Calculated properties

| Crystal | System | Method | Remark | Thermochemical onset at 0 K [eV] |
|---|---|---|---|---|
| dissociation of an isolated NiF₃ molecule into NiF₂ and F⁻ upon capture of a free electron | - | PBE0-D3(BJ)//ωB97X-D3(BJ) | not checked against measurements | -1.28 |
| dissociative electron attachment to gas-phase PtI₃ yielding PtI₂⁻ + I | - | ωB97M-V//ωB97X-D3(BJ) | not checked against measurements; includes a large, rough spin-orbit shift | -2.60 |
| gas-phase dissociative electron attachment e⁻ + Ru(CO)4(PMe3) → Ru(CO)4⁻ + PMe3 | - | B2GP-PLYP-D3(BJ)//ωB97X-D3(BJ) | not checked against measurements | 0.24 |
| the gas-phase ion-pair formation e⁻ + Rh(NH2)(OAc)2 → Rh(NH2)(OAc)⁺ + OAc⁻ + e⁻ | - | ωB97M-V//ωB97X-D3(BJ) | not checked against measurements | 7.93 |
| the gas-phase dissociative electron attachment e⁻ + TaH2F → TaHF + H⁻ | - | ωB97M-V//ωB97X-D3(BJ) | not checked against measurements; a ground state's spin is unsure | 2.59 |
| e + PtCl(CO)₂ → Cl + Pt(CO)₂+ + 2e (dissociative ionization, gas phase) | - | r2SCAN-D4//ωB97X-D3(BJ) | not checked against measurements | 11.61 |
| gas-phase dissociative ionization e⁻ + FeCpH → FeH⁺ + Cp + 2 e⁻ | - | B2GP-PLYP-D3(BJ)//ωB97X-D3(BJ) | not checked against measurements | 11.18 |
| dissociative electron ionisation of isolated Sn(OH) (products: Sn, OH⁺, 2 e⁻) | - | r2SCAN-D4//ωB97X-D3(BJ) | not checked against measurements; an atom's spin-orbit lowering may be too small | 16.71 |
| gas-phase dissociative ionization e⁻ + Mo(CO)2(CNMe) → Mo(CO)2⁺ + CNMe + 2 e⁻ | CNMe: methyl isocyanide | B2GP-PLYP-D3(BJ)//ωB97X-D3(BJ) | not checked against measurements | 9.88 |
| the gas-phase dissociative ionization e⁻ + SiH2Br → SiH2 + Br⁺ + 2 e⁻ | - | ωB97M-V//ωB97X-D3(BJ) | not checked against measurements | 14.55 |
| the gas-phase ion-pair formation e⁻ + Bi(OMe)3 → Bi(OMe)2⁻ + OCH3⁺ (rearranged) + e⁻ | - | PBE0-D3(BJ)//ωB97X-D3(BJ) | not checked against measurements | 8.50 |
| gas-phase dissociative electron attachment e⁻ + LaMe → La + CH3⁻ | - | ωB97M-V//ωB97X-D3(BJ) | not checked against measurements; an atom's spin-orbit lowering may be too small | 2.62 |
| e + SiH₃(C2H3) → SiH₃⁻ + C₂H₃ (dissociative attachment, gas phase) | - | B2GP-PLYP-D3(BJ)//ωB97X-D3(BJ) | not checked against measurements | 2.82 |
| gas-phase dissociative ionization e⁻ + SbMe2 → SbMe⁺ + CH3 + 2 e⁻ | - | CCSD(T)//ωB97X-D3(BJ) | not checked against measurements | 10.16 |
| the gas-phase dissociative electron attachment e⁻ + CoO → Co⁻ + O | - | CCSD(T)//ωB97X-D3(BJ) | not checked against measurements; some of this molecule's thresholds have a large triples correction | 3.43 |
| the gas-phase dissociative electron attachment e⁻ + Al(iBu) → Al + iBu⁻ | - | PBE0-D3(BJ)//ωB97X-D3(BJ) | not checked against measurements | 2.76 |